{"formula": "TiVC", "sg": "P4/nmm", "case": "on the lattice of TiVN", "xc": "r²SCAN", "calculated VBM–CBM gap [eV]": 0.00}